DFT results

According to transition-state theory on r2SCAN+rVV10, the reaction O-H* + Ru(dmpd)2 → O-Ru(dmpd)* + Hdmpd (Ru(dmpd)2 = bis(2,4-dimethylpentadienyl)ruthenium) at a full inhibitor layer of bis(dimethylamino)dimethylsilane (bound by SiMe2(NMe2)2 + H* → SiC4H12N* + C2H7N; 2.1 per nm²) on amorphous SiO2 with 4.1 OH per nm² (1.45 nm² cell, gas at 10 Pa) (remark: not checked against measurements; one patch of a glass that a learned potential made; the separated products may be too high; the slab has a lower form; with estimated vibrations) has an E_A (Arrhenius) for volatile product desorption at 250 °C of 0.92 eV, a log10 A (s⁻¹) for desorption of the gaseous product at 250 °C of 19.7 and a log10 of the rate coefficient for desorption of the gaseous product in s⁻¹ at 250 °C of 10.8.